According to PBEsol ΔSCF on r2SCAN+rVV10 geometries, a surface Hf atom (bonded to 6 O, and to F of the adsorbate; 1.2 Å below the adsorbate-free surface's top heavy atom) beside reacted MoF6 (split into F4Mo (on Hf and O) and 2 × F (on Hf)) on bare (001) surface of monoclinic HfO₂ (areal coverage of 0.95 per square nanometer) (remark: its lab check passed, but had no case like this; the surface is metastable, as it has a lower form; other products may be lower; less sure for a transition metal in a compound) has a Hf 4f7/2 core-level shift with respect to the substrate line of 0.40 eV.